Calculated properties

| Crystal | Symmetry | Case | Method | Remark | E_surf [J m-2] |
|---|---|---|---|---|---|
| YZrRe3Os | P-6m2, hexagonal | (10-10) slab | DFT-r2SCAN | - | 2.48 |
| Cs2MgCd2Te4 | Ibam, orthorhombic | (0 0 1) slab | r²SCAN+rVV10 | - | 0.29 |
| CsGaTe2 | C2/c | (130) surface | DFT-r2SCAN | - | 0.13 |
| Cu2Ga2TeSe3 | C2 | (11-1) surface | DFT-r2SCAN | - | 0.39 |
| Y3InO6 | R-3, rhombohedral | (11-23) slab | DFT-r2SCAN | - | 1.34 |
| Cs3CaSn2Br9 | Pnma, orthorhombic | (0 1 1) slab | r²SCAN+rVV10 | - | 0.21 |
| SrCa2Ti2O7 | Cmc2_1, orthorhombic | (0 1 0) slab | DFT-r2SCAN | perhaps lowered by a distortion | 1.05 |
| CuSe | Cmcm | (010) surface | DFT-r2SCAN | - | 0.35 |